Calculated properties

Formula & System & Functional & Remark & Segregation energy at the most favorable site relative to the corresponding bulk NiSi site, negative if segregating [eV] \\
\hline
Ni substituting for Si at the (011) twin boundary in MnP-type NiSi & 1.51 solute atoms per nm² & RPBE & not checked against measurements; the solute's site lies off the boundary plane & 0.09 \\